## TiSe2 [R-3m], element: Mg
derived from the filling of voids (a learned potential's choice of filling) results
gravimetric capacity when filled with Mg: 233 mAh/g